First-principles data

According to r2SCAN+U shifted to the HSE06 gap, CKO5U (space group P63/mmc) has a refractive index at 589 nm (across c) of 1.69 and a refractive index at 589 nm (along c) of 1.81.
At the r2SCAN shifted to the HSE06 gap level, As2O7Tl4 (space group P-3m1) shows a refractive index at 589 nm (across c) of 2.21 and a refractive index at 589 nm (along c) of 2.20.
At the r2SCAN+rVV10 shifted to the HSE06 gap level, BrCl3Rb (space group P1) shows a refractive index at 589 nm (at 39° from c) of 1.59, a refractive index at 589 nm (at 51° from b) of 2.02 and a refractive index at 589 nm (at 49° from b) of 2.44.
At the r2SCAN+rVV10 shifted to the HSE06 gap level, Hg3Rb2Se4 (space group Ibam) shows a refractive index at 589 nm (along a) of 2.72, a refractive index at 589 nm (along b) of 2.56 and a refractive index at 589 nm (along c) of 2.79.
According to r2SCAN shifted to the HSE06 gap + SOC, LuHPo (space group P-6m2) has a refractive index at 589 nm (across c) of 3.88 and a refractive index at 589 nm (along c) of 4.22.
At the r2SCAN+rVV10 shifted to the HSE06 gap level, Ga2Mg2Se5 (space group P-3m1) shows a refractive index at 589 nm (across c) of 2.63 and a refractive index at 589 nm (along c) of 2.91.
According to r2SCAN shifted to the HSE06 gap + SOC, Pb2CdS3 (space group Imm2) has a refractive index at 589 nm (along a) of 4.29, a refractive index at 589 nm (along b) of 4.16 and a refractive index at 589 nm (along c) of 4.29.
According to r2SCAN+rVV10 shifted to the HSE06 gap, AgCaTe3Tm (space group P21/m) has a refractive index at 589 nm (nearly perpendicular to the ab plane) of 3.24, a refractive index at 589 nm (along b) of 3.35 and a refractive index at 589 nm (at 6° from a) of 3.42.